We ran DFT (PBEsol) on Pd4Ag4AlGa (space group Cmmm) and found that its DOS near EF (about ±0.4 eV) is 0.274 states/eV per atom, its VRH shear modulus G is 51.93 GPa, its E_VRH is 139.5 GPa, its maximum phonon frequency at Γ (simulation cell) is 306.4 cm-1, its ΔE_mix vs. I4/mmm Pd2Ag2Al and I4/mmm Pd2Ag2Ga is -0.818 meV per atom and its polycrystalline Poisson's ratio ν (Hill average) is 0.343.

When Ni2PdCu3P6 (space group R-3) is calculated with DFT-LDA, the DOS near EF (about ±0.4 eV) is 0.380 states/eV per atom.

When Hf3InN4 (space group Pm-3m) is calculated with r2SCAN+SOC, the DOS near EF (about ±0.4 eV) is 0.261 states/eV per atom.

When WNbS2Te2 (space group Cm) is calculated with rVV10, the DOS near EF (about ±0.4 eV) is 0.482 states/eV per atom and the maximum phonon frequency at Γ (simulation cell) is 356.2 cm-1.

We ran rVV10 on PdPt2TeS5 (space group Cm) and found that its DOS near EF (about ±0.4 eV) is 0.200 states/eV per atom, its VRH shear modulus G is 29.81 GPa, its E_VRH is 72.96 GPa, its maximum phonon frequency at Γ (simulation cell) is 323.2 cm-1, its ΔE_mix vs. Cm Pt3TeS5 and Cm Pd3TeS5 is -4.046 meV per atom and its polycrystalline Poisson's ratio ν (Hill average) is 0.224.

We ran HISS on HfZrNbN3 (space group P-6m2) and found that its DOS near EF (about ±0.4 eV) is 0.286 states/eV per atom.

When CaIn4Bi2 (space group C2/m) is calculated with vdW-DF3-opt2, the DOS near EF (about ±0.4 eV) is 0.495 states/eV per atom.

When TiSn3S6Te2 (space group P3m1) (uniaxial [11-20] strain of -4.5%, laterally clamped) is calculated with vdW-DF-cx, the DOS near EF (about ±0.4 eV) is 0.314 states/eV per atom.

When Ni3Ag2AuIn6 (space group R-3) is calculated with r2SCAN meta-GGA, the DOS near EF (about ±0.4 eV) is 0.449 states/eV per atom, the maximum phonon frequency at Γ (simulation cell) is 221.1 cm-1 and the ΔE_mix vs. P-3m1 NiAuIn2 and P-3m1 NiAgIn2 is 1.800 meV per atom.

When MgInGa4Se8 (space group F-43m) is calculated with r2SCAN meta-GGA, the DOS near EF (about ±0.4 eV) is 0.194 states/eV per atom.

When AlGa3N2AsSb (space group Pmm2) is calculated with SCAN, the DOS near EF (about ±0.4 eV) is 0.177 states/eV per atom.

When Nb2IrAl3 (space group P63/mmc) is calculated with DFT-LDA, the DOS near EF (about ±0.4 eV) is 0.514 states/eV per atom.

When MnReRh4Al6 (space group I4/mmm) is calculated with HSE06 hybrid DFT, the DOS near EF (about ±0.4 eV) is 0.203 states/eV per atom, the spin polarization ratio near the Fermi energy is -5.88 %, the maximum phonon frequency at Γ (simulation cell) is 409.2 cm-1, the largest atomic spin magnetic moment is 3.796 Bohr magnetons and the ΔE_mix vs. P4/mmm MnRh2Al3 and P4/mmm ReRh2Al3 is -59.93 meV per atom.

We ran HSE06 hybrid DFT on BaHfRhP2 (space group F222) and found that its DOS near EF (about ±0.4 eV) is 0.306 states/eV per atom and its maximum phonon frequency at Γ (simulation cell) is 353.3 cm-1.

We ran r2SCAN meta-GGA on Mn (space group Pm-3n) and found that its DOS near EF (about ±0.4 eV) is 1.559 states/eV per atom.

When Ti2MnTl (space group P4/mmm) is calculated with BEEF-vdW, the DOS near EF (about ±0.4 eV) is 0.738 states/eV per atom.

When V3Cr4W5 (space group Imm2) is calculated with BEEF-vdW, the DOS near EF (about ±0.4 eV) is 0.611 states/eV per atom and the ΔE_mix vs. Fm-3m VW3 and Fm-3m VCr3 is 47.18 meV per atom.

When Ti2Mo2S5Te3 (space group P3m1) is calculated with HSE06+D3(BJ), the DOS near EF (about ±0.4 eV) is 0.215 states/eV per atom, the VRH shear modulus G is 25.64 GPa, the E_VRH is 66.46 GPa, the elastic tensor component C11 is 116.2 GPa, the elastic tensor component C12 is 64.68 GPa and the elastic tensor component C13 is 18.16 GPa.

We ran M06-SX on CaY2Al9 (space group R-3m) and found that its DOS near EF (about ±0.4 eV) is 0.328 states/eV per atom.

When LaCuSi3 (space group Fmm2) is calculated with r2SCAN meta-GGA, the DOS near EF (about ±0.4 eV) is 0.361 states/eV per atom.

When Ba2CrNbS5O (space group I4mm) is calculated with DFT-LDA (remark: not the ground state), the DOS near EF (about ±0.4 eV) is 0.345 states/eV per atom, the spin polarization ratio near the Fermi energy is 40.25 % and the largest atomic spin magnetic moment is 2.775 Bohr magnetons.

We ran DFT (PBEsol) on Sc4FeRu3 (space group Im-3m) and found that its DOS near EF (about ±0.4 eV) is 1.006 states/eV per atom, its spin polarization ratio near the Fermi energy is -39.59 %, its VRH shear modulus G is 52.10 GPa, its E_VRH is 138.9 GPa, its maximum phonon frequency at Γ (simulation cell) is 271.5 cm-1 and its largest atomic spin magnetic moment is 1.712 Bohr magnetons.

We ran WC on MgMo2O4 (space group Fd-3m) (under 9 GPa pressure) and found that its DOS near EF (about ±0.4 eV) is 0.446 states/eV per atom.

We ran WC on Rh3Pd3Zn3InGa2 (space group Cmm2) and found that its DOS near EF (about ±0.4 eV) is 0.356 states/eV per atom.

When CrIr3 (space group R-3m) is calculated with BLYP, the DOS near EF (about ±0.4 eV) is 0.787 states/eV per atom, the spin polarization ratio near the Fermi energy is 35.38 % and the largest atomic spin magnetic moment is 1.708 Bohr magnetons.

When SrScGa (space group P4/nmm) is calculated with DFT (PBEsol), the DOS near EF (about ±0.4 eV) is 0.670 states/eV per atom and the maximum phonon frequency at Γ (simulation cell) is 243.7 cm-1.

When Sc3WZn2 (space group P4/mmm) is calculated with HSE06 hybrid DFT (remark: doubtful: it relaxed to a cell whose proportions differ from the given one's by over 8%), the DOS near EF (about ±0.4 eV) is 0.708 states/eV per atom.

We ran r2SCAN meta-GGA on FeCoPt2 (space group P4/mmm) and found that its DOS near EF (about ±0.4 eV) is 0.485 states/eV per atom, its spin polarization ratio near the Fermi energy is -39.31 %, its maximum phonon frequency at Γ (simulation cell) is 244.2 cm-1 and its largest atomic spin magnetic moment is 3.379 Bohr magnetons.

When K2InLiTeSe (space group I212121) (with the lattice vectors of K2NaLiTeSe) is calculated with r2SCAN+D4, the DOS near EF (about ±0.4 eV) is 0.155 states/eV per atom.

We ran r2SCAN+D3(BJ) on ordered TiS1.25Te0.75 (space group P3m1) (uniaxially strained by +2.4% along [11-20]) and found that its DOS near EF (about ±0.4 eV) is 0.480 states/eV per atom, its strain energy Es is 3.539 meV per atom and its stress along the uniaxial loading direction (positive for tension) is 2.289 GPa.

We ran HSE06 hybrid DFT on B1 LaS and found that its DOS near EF (about ±0.4 eV) is 0.448 states/eV per atom and its maximum phonon frequency at Γ (simulation cell) is 264.4 cm-1.

When Mg3AlB8 (space group P6/mmm) is calculated with r2SCAN+rVV10, the DOS near EF (about ±0.4 eV) is 0.167 states/eV per atom.